Calculated properties

formula	symmetry	functional	volume [Å³ per atom]
Ti5WMn4	P4/mmm	MACE-MPA-0 (machine-learned potential)	13.8